TM predicts that a neutral C-on-Si antisite in V2CSi (space group P63/mmc) (32-atom cell, from the pure elements) (remark: doubtful: it includes the strain energy of another functional's geometry) has a formation energy E_f of 2.9 eV. PET-MAD-S 1.6 (machine-learned potential) gives a neutral rhodium-on-indium antisite defect (Rh_In) in LaRhIn (space group P31m, no. 157) (27-atom cell, chemical potentials of the pure elements) a formation energy E_f of 1.0 eV. SevenNet-l3i5 (machine-learned potential) gives a neutral O interstitial in NaBaZrNbO6 (space group F-43m) (30-atom cell, from the pure elements) a formation energy E_f of 3.0 eV. r2SCAN+rVV10 gives a neutral missing scandium atom (V_Sc) in ScInGaN3 (space group Cc, no. 9) (36-atom cell, chemical potentials of the pure elements) a formation energy E_f of 10.0 eV. HSE gives a neutral gold-on-yttrium antisite defect (Au_Y) in YAuBi2 (space group P4/mmm, no. 123) (32-atom cell, chemical potentials of the pure elements) (remark: doubtful: it includes the strain energy of another functional's geometry) a formation energy E_f of 2.9 eV. r2SCAN+SOC gives a neutral gallium-on-nitrogen antisite defect (Ga_N) in Zr4GaPN2 (space group P-6m2, no. 187) (32-atom cell, chemical potentials of the pure elements) a formation energy E_f of 5.2 eV. GGA-PBEsol gives a neutral tantalum-on-titanium antisite defect (Ta_Ti) in Ti2Ta4Nb (space group P-1, no. 2) (35-atom cell, chemical potentials of the pure elements) a formation energy E_f of 0.0 eV. r²SCAN gives a neutral missing zinc atom (V_Zn) (8-fold site) in Zr5RhZn4 (space group P4/mmm, no. 123) (40-atom cell, chemical potentials of the pure elements) a formation energy E_f of 1.8 eV.